Calculated properties

When RbOsF6 (R-3m) is calculated with DFT-HSE06 (remark: doubtful: two programs disagree under PBEsol), the avg. NN distance at the Rb site (12 neighbors) is 3.127 Å.